Simulation summary

SevenNet-l3i5+D3(BJ) (machine-learned potential) gives the (10-10) surface of wurtzite ZnO [P63mc] (8.5 Å film) a γ_surf of 1.1 J/m2.